Task: estimate the HSE06 on r²SCAN geometries result for a Zn atom (bonded to 4 O; to 5 O without the defect; 2.86 Å from the defect) at interstitial H (charge -1; as H on metal; nearest metals Ga at 1.6 Å, Zn at 1.8 Å, Zn at 2.9 Å, Ga at 3.1 Å and Zn at 3.5 Å) in amorphous InGaZnO4 (remark: such values missed their lab check; a learned potential made the glass; usually not the lowest form at this charge; includes a lasting rearrangement of the glass).
Answer: ⁶⁷Zn quadrupolar coupling constant C_Q -16.5 MHz